crystal & case & theory & remark & QCC C_Q for In-115 [MHz] & η (EFG) \\
\hline
amorphous InGaZnO4 of low density (5.53 g/cm³) & In atom (with a share of the trapped electrons; neighbours O at 2.14, 2.21, 2.22 and 2.56 Å; nearest metal Ga at 2.65 Å; 1.84 Å from the defect) at an O vacancy (charge 0; the missing O was bonded to 2 In and 1 Ga; nearest metals Ga at 1.8 Å, In at 1.8 Å, In at 2.7 Å, Ga at 2.9 Å and Zn at 3.3 Å) & HSE06 on r2SCAN geometries & such values missed their lab check, which had only other elements; a learned potential made the glass & -418 & 0.34 \\